{"compound": "monoclinic HfO2", "system": "N_{i}-Ti_{Hf} associate, charge 0, spin 1/2, about C1 symmetry, nucleus: O with 1 Ti at 1.94 Å and 2 Hf at 2.05 to 2.11 Å, 2.94 Å from the atom with the most spin", "method": "HSE06", "remark": "this charge is never the stable one", "¹⁷O A-tensor eigenvalue of smallest magnitude [MHz]": -2.35, "¹⁷O A-tensor eigenvalue of intermediate magnitude [MHz]": -3.03, "principal component of A(¹⁷O) with the largest absolute value [MHz]": -11.4, "core-polarization contribution to the ¹⁷O isotropic hyperfine coupling constant [MHz]": 2.12}